SrCuAsF (P4/nmm) (+2.25% [100]/[001] shear strain) was studied in r²SCAN, where its mean distance to the nearest neighbour equals 2.446 Å, its shortest distance from As to its first shell of neighbours equals 2.424 Å and its longest distance from As to its first shell of neighbours equals 2.433 Å.
Within r²SCAN, hexagonal molybdenum phosphide (+1.2% [11-20]/[0001] shear strain) is found to have a mean distance to the nearest neighbour of 2.441 Å, a shortest distance from Mo to its first shell of neighbours of 2.441 Å and a longest distance from Mo to its first shell of neighbours of 2.466 Å.
Within r²SCAN, Zr3FeO (Pm-3m) (same cell size and shape as Zr3TiO) is found to have a mean distance to the nearest neighbour of 2.425 Å and a mean distance from the Fe site to its 12 nearest neighbours of 3.167 Å.
Within HSE, Lu2Ti2O7 (lutetium titanate) (C2/m) (uniaxially strained by +3% along [001], zero transverse strain) is found to have a mean distance to the nearest neighbour of 1.902 Å, a shortest distance from Lu to its first shell of neighbours of 2.186 Å and a longest distance from Lu to its first shell of neighbours of 2.283 Å.
YAuO2 (R-3m) was studied in HSE (remark: doubtful: two programs disagree under PBEsol), where its mean distance to the nearest neighbour equals 2.084 Å, its lattice constant c equals 18.07 Å and its mean distance from the Au site to its 2 nearest neighbours equals 2.019 Å.
Within r²SCAN, θ-Al2O3 (C2/m) (-1.5% uniaxial strain along [010], other dimensions held) is found to have a mean distance to the nearest neighbour of 1.779 Å, a shortest distance from Al to its first shell of neighbours of 1.746 Å and a longest distance from Al to its first shell of neighbours of 1.979 Å.
LiYPdGe (F-43m) (same cell size and shape as LiYPdSn) was studied in r²SCAN, where its mean distance to the nearest neighbour equals 2.908 Å and its mean distance from the Ge site to its 8 nearest neighbours equals 2.908 Å.
Mg2CdZnO4 (R3m) (+3% uniaxial strain along [0001], other dimensions held) was studied in GGA-PBEsol, where its mean distance to the nearest neighbour equals 2.170 Å, its shortest distance from O to its first shell of neighbours equals 2.130 Å and its longest distance from O to its first shell of neighbours equals 2.354 Å.
Within r²SCAN, HfTaN (P3m1) (on the lattice of HfZrN) is found to have a mean distance to the nearest neighbour of 2.281 Å and a mean distance from the Ta site to its 3 nearest neighbours of 2.272 Å.
Within r²SCAN, In5GaS8 (I-4) (uniaxially strained by +2% along [110], zero transverse strain) is found to have a mean distance to the nearest neighbour of 2.469 Å, a shortest distance from Ga to its first shell of neighbours of 2.322 Å and a longest distance from Ga to its first shell of neighbours of 2.323 Å.
Within r²SCAN, AsTe2 (C2/m) (+4.5% shear strain between [001] and [010]) is found to have a mean distance to the nearest neighbour of 2.678 Å, a shortest distance from Te to its first shell of neighbours of 2.611 Å and a longest distance from Te to its first shell of neighbours of 3.254 Å.
VPbO2 (R-3m) (uniaxially strained by +3% along [1-100], zero transverse strain) was studied in GGA-PBEsol, where its mean distance to the nearest neighbour equals 2.149 Å, its shortest distance from O to its first shell of neighbours equals 2.031 Å and its longest distance from O to its first shell of neighbours equals 2.054 Å.
CaCd2Sb2 (P-3m1) (same cell size and shape as CaMg2Sb2) was studied in GGA-PBEsol, where its mean distance to the nearest neighbour equals 2.931 Å and its mean distance from the Cd site to its 4 nearest neighbours equals 2.887 Å.
Within r²SCAN, Ba2SrMg2Sb4 (C2/m) (same cell size and shape as Ba2SrMg2As4) is found to have a mean distance to the nearest neighbour of 2.917 Å and a mean distance from the Sb site to its first shell of neighbours of 2.772 Å.
Bi2GeO5 (Cmc21) (+3% biaxial strain in the (001) plane, other dimensions held) was studied in r²SCAN, where its mean distance to the nearest neighbour equals 1.954 Å, its shortest distance from O to its first shell of neighbours equals 1.745 Å and its longest distance from O to its first shell of neighbours equals 2.865 Å.
Within rVV10, ZrNb2ReS8 (P3m1) (+1.6% biaxial strain in the (0001) plane, other dimensions held) is found to have a mean distance to the nearest neighbour of 2.522 Å, a shortest distance from Re to its first shell of neighbours of 2.461 Å and a longest distance from Re to its first shell of neighbours of 2.463 Å.